Simulation summary

Compound	Space group	System	Theory	Remark	Result
HfMoN2	P-6, hexagonal	+3% axial strain along [0001] at fixed cross-section	MACE-MPA-0 (machine-learned potential)	-	strain energy 10.62 meV per atom; tension-positive uniaxial stress 9.290 GPa
BaPt2S3	P4_12_12, tetragonal	biaxially strained by +0.8% in the (001) plane	DFT-PBE	-	strain energy 0.748 meV per atom; mean in-plane normal stress in the tension-positive convention 0.721 GPa
TaSn3Se8	-	freestanding sheet, biaxially strained in plane by +3%	DFT (r2SCAN)	-	strain energy 18.19 meV per atom; average in-plane stress (tensile positive) 2.168 N/m
CoNi3B2	C2, monoclinic	biaxially strained by -2.4% in the (100) plane	MACE-MPA-0 (machine-learned potential)	-	strain energy 11.88 meV per atom; mean in-plane normal stress in the tension-positive convention -9.053 GPa
Hg4S2TeSe	P-4m2, tetragonal	biaxially strained by +1.2% in the (110) plane	CHGNet 0.3.0 (machine-learned potential)	-	strain energy 0.448 meV per atom; mean in-plane normal stress in the tension-positive convention 0.188 GPa
Hf2GeSiO8	Pm, monoclinic	+3% shear, axes [001] and [010]	PET-OMat-S (machine-learned potential)	-	strain energy 3.555 meV per atom; shear stress τ 3.523 GPa
C	-	freestanding sheet, uniaxial strain εyy = -0.5%, y in-plane and ⊥ shortest lattice vector	GFN1-xTB (tight binding)	doubtful: the k-mesh, or the interpolation on it, may be too coarse	strain energy 0.534 meV per atom; uniaxial stress (tension positive) -1.536 N/m
Sc2InAlN4	P2/m, monoclinic	biaxially strained by -2% in the (010) plane	PET-OMAD-S (machine-learned potential)	-	strain energy 12.22 meV per atom; mean in-plane normal stress in the tension-positive convention -9.290 GPa
HfTiSi4	Amm2, orthorhombic	+3.6% shear, axes [010] and [100]	PET-OMat-S (machine-learned potential)	-	strain energy 6.733 meV per atom; shear stress τ 3.870 GPa
ZrTiO4	I-4m2, tetragonal	+2.4% axial strain along [110] at fixed cross-section	DFT (LDA)	-	strain energy 5.874 meV per atom; tension-positive uniaxial stress 6.656 GPa
MnP-type PtSi	-	under uniaxial strain of +3% in the [100] direction	PET-OMAD-S (machine-learned potential)	-	strain energy 5.244 meV per atom; tension-positive uniaxial stress 3.772 GPa
MgZn2O3	Cmc21	-0.8% uniaxial strain along [010]	DFT-PBE	-	strain energy 0.331 meV per atom; tension-positive uniaxial stress -0.956 GPa
WMoSe4	Pmma, orthorhombic	+1% (001) biaxial strain, out-of-plane dimension fixed	PBE+D3(BJ)	-	strain energy 1.686 meV per atom; mean in-plane normal stress in the tension-positive convention 1.322 GPa
ferroelectric LiNbO3	-	biaxially strained by +1.2% in the (11-20) plane	PET-MAD-S 1.6 (machine-learned potential)	-	strain energy 2.211 meV per atom; mean in-plane normal stress in the tension-positive convention 2.692 GPa
GaSBr	Pmmn, orthorhombic	-3.6% axial strain along [010] at fixed cross-section	revPBE+D3	-	strain energy 8.672 meV per atom; tension-positive uniaxial stress -3.394 GPa
GeSi5	P3m1, trigonal	+2.25% (0001) biaxial strain, out-of-plane dimension fixed	optB88-vdW	-	strain energy 13.47 meV per atom; mean in-plane normal stress in the tension-positive convention 4.348 GPa
Y3Sc2AlN6	P3m1, trigonal	-3% (0001) biaxial strain, out-of-plane dimension fixed	DFT-PBE	doubtful	strain energy 33.84 meV per atom
InGaAl2Sb4	Pm, monoclinic	under uniaxial strain of -1% in the [001] direction	PET-OMAD-S (machine-learned potential)	-	strain energy 0.653 meV per atom; tension-positive uniaxial stress -0.700 GPa
Ba2TiSnO6	P4/mmm	-1% biaxial strain in the (110) plane	DFT (r2SCAN)	-	strain energy 3.155 meV per atom; mean in-plane normal stress in the tension-positive convention -3.492 GPa
cubic LaAlO3	Pm-3m	-1.5% uniaxial strain along [110]	r2SCAN+D3(BJ)	-	strain energy 2.926 meV per atom; tension-positive uniaxial stress -5.870 GPa
CuAlAsBr	I212121	+1.6% biaxial strain in the (001) plane, other dimensions held	DFT-PBE	-	strain energy 3.614 meV per atom; mean in-plane normal stress in the tension-positive convention 1.425 GPa
zincblende GaSb	-	under uniaxial strain of -0.8% in the [001] direction	PET-OMAD-S+D3(BJ) (machine-learned potential)	-	strain energy 0.238 meV per atom; tension-positive uniaxial stress -0.351 GPa
Ta2Nb2WC5	R-3m, rhombohedral	biaxially strained by -2% in the (0001) plane	PET-MAD-S 1.6 (machine-learned potential)	-	strain energy 10.94 meV per atom; mean in-plane normal stress in the tension-positive convention -8.283 GPa
In3AlN4	Pm, monoclinic	biaxially strained by +0.75% in the (100) plane	PET-OMat-S (machine-learned potential)	-	strain energy 1.342 meV per atom; mean in-plane normal stress in the tension-positive convention 1.972 GPa
InAl7N8	P3m1, trigonal	biaxially strained by +1% in the (10-10) plane	MACE-MPA-0+D3(BJ) (machine-learned potential)	-	strain energy 2.231 meV per atom; mean in-plane normal stress in the tension-positive convention 3.210 GPa
BiSb3S6	-	sheet, +0.8% biaxial strain in its plane	PBE+D3(BJ)	-	strain energy 0.924 meV per atom; average in-plane stress (tensile positive) 0.681 N/m
Pt2CoNi2Al5	C2/m, monoclinic	+1.6% axial strain along [010] at fixed cross-section	PET-OMat-S (machine-learned potential)	-	strain energy 2.714 meV per atom; tension-positive uniaxial stress 4.055 GPa
GeSnSe4	-	sheet, +2.4% biaxial strain in its plane	DFT-PBE	-	strain energy 11.15 meV per atom; average in-plane stress (tensile positive) 1.751 N/m
Co4GeSi3	P2_1, monoclinic	under uniaxial strain of +1% in the [001] direction	PET-OMat-S (machine-learned potential)	-	strain energy 0.896 meV per atom; tension-positive uniaxial stress 2.538 GPa
delta-WN	-	biaxially strained by +3% in the (0001) plane	PET-MAD-S 1.6 (machine-learned potential)	-	strain energy 27.34 meV per atom; mean in-plane normal stress in the tension-positive convention 13.80 GPa
Mo2S2SeTe	P3m1, trigonal	biaxially strained by +2.4% in the (0001) plane	DFT (LDA)	-	strain energy 15.51 meV per atom; mean in-plane normal stress in the tension-positive convention 5.125 GPa
MgScAlO4	R3m, rhombohedral	under uniaxial strain of -0.8% in the [11-20] direction	SevenNet-l3i5 (machine-learned potential)	-	strain energy 0.401 meV per atom; tension-positive uniaxial stress -1.457 GPa